Within DFT-r2SCAN, interstitial H next to interstitial O in diamond cubic Si (Fd-3m) (charge -1, Cs symmetry, local vibrational mode: the 2nd highest of 5, an asymmetric Si-O-Si stretch) is found to have an isotope shift of the harmonic wavenumber (¹⁸O in place of ¹⁶O at the defect's O) of -47.8 cm-1 and an isotope shift of the harmonic wavenumber (³⁰Si in place of ²⁸Si at a Si 1.60 Å from the defect's O) of -6.4 cm-1.
N_i in beta-Si3N4 (charge +1, C1 symmetry, local vibrational mode: the 2nd highest of 2, mainly a stretch of Si-N, in a phonon gap) was studied in DFT-r2SCAN (remark: its lab check passed, but had no case like this; the structure may be metastable in r2SCAN; may lie within the host's longitudinal optical band), where its isotope shift of the harmonic wavenumber (¹⁵N in place of ¹⁴N at the defect's N) equals -12.3 cm-1.
Within DFT-r2SCAN, the Ba_Hf–N_O complex in baddeleyite-type HfO2 (charge +3, at a 3-fold site of O, C1 symmetry, local vibrational mode: the 2nd highest of 2, mainly a stretch of O-N) (remark: its lab check passed, but had no case like this) is found to have an isotope shift of the harmonic wavenumber (¹⁵N in place of ¹⁴N at the defect's N) of -23.0 cm-1 and an isotope shift of the harmonic wavenumber (¹⁸O in place of ¹⁶O at an O 1.28 Å from the defect's N) of -25.6 cm-1.
Within DFT-r2SCAN, Ca on Ga's site next to Li on Ga's site in wurtzite GaN (P63mc) (charge -2, Cs symmetry, local vibrational mode: the 3rd highest of 5 found about its light atoms, in a phonon gap) (remark: its lab check passed, but had no case like this; the defect has a further local mode, which wasn't calculated; further local modes may be missing) is found to have an isotope shift of the harmonic wavenumber (⁶Li in place of ⁷Li at the defect's Li) of 6.6 cm-1.
Within DFT-r2SCAN, H_i in 2H-WSe2 (2H polytype, at the measured lattice, charge +1, D3h symmetry, local vibrational mode: the highest of 2, 2-fold degenerate) is found to have an isotope shift of the harmonic wavenumber (D in place of the defect's H) of -394.0 cm-1 and a harmonic H/D wavenumber ratio (D in place of the defect's H) of 1.412.
Within DFT-r2SCAN, B on C's site next to interstitial F in 4H-SiC (P63mc) (4H polytype, charge 0, Cs symmetry, local vibrational mode: the highest of 2, shared by the defect's B and F) (remark: may lie within the host's longitudinal optical band) is found to have an isotope shift of the harmonic wavenumber (¹⁰B in place of ¹¹B at the defect's B) of 20.3 cm-1.
Within DFT-r2SCAN, the Ge_Al–H_i complex in sapphire (Al2O3) (charge -1, C3 symmetry, local vibrational mode: the highest of 2, mainly a stretch of Ge-H) (remark: rough, as the stretch pulls hard on its neighbours) is found to have an isotope shift of the harmonic wavenumber (D in place of the defect's H) of -741.5 cm-1 and a harmonic H/D wavenumber ratio (D in place of the defect's H) of 1.406.
The B_Si–P_Si complex in α-quartz SiO2 (P3_221) (charge 0, C1 symmetry, local vibrational mode: the highest of 6) was studied in DFT-r2SCAN (remark: its lab check passed, but had no case like this), where its isotope shift of the harmonic wavenumber (¹⁰B in place of ¹¹B at the defect's B) equals 34.7 cm-1 and its isotope shift of the harmonic wavenumber (¹⁸O in place of ¹⁶O at an O 1.37 Å from the defect's B) equals -8.9 cm-1.
The Si_Hf–H_i complex in HfZrO4 (Pc) (polar orthorhombic phase, Hf and Zr in alternate (001) planes, charge -1, C1 symmetry, local vibrational mode: the 4th highest of 6, a bend or wag of H across its bond to Si) was studied in DFT-r2SCAN (remark: its lab check passed, but had no case like this), where its isotope shift of the harmonic wavenumber (³⁰Si in place of ²⁸Si at the defect's Si) equals -5.1 cm-1 and its isotope shift of the harmonic wavenumber (¹⁸O in place of ¹⁶O at an O 1.64 Å from the defect's Si) equals -18.3 cm-1.
Within DFT-r2SCAN, the H_i–O_i complex in monoclinic Ga2O3 (charge -1, C1 but nearly Cs symmetry, local vibrational mode: the 5th highest of 5, mostly of atoms other than the defect's H and O) (remark: its lab check passed, but had no case like this) is found to have an isotope shift of the harmonic wavenumber (¹⁸O in place of ¹⁶O at the defect's O) of -2.5 cm-1.
Within DFT-r2SCAN, S on O's site next to interstitial H in wurtzite ZnO (P63mc) (charge +1, Cs symmetry, local vibrational mode: the 2nd highest of 4 found about its light atoms, a bend or wag of H across its bond to O) (remark: further local modes may be missing) is found to have an isotope shift of the harmonic wavenumber (D in place of the defect's H) of -236.1 cm-1, a harmonic H/D wavenumber ratio (D in place of the defect's H) of 1.375 and an isotope shift of the harmonic wavenumber (¹⁸O in place of ¹⁶O at an O 0.98 Å from the defect's H) of -1.3 cm-1.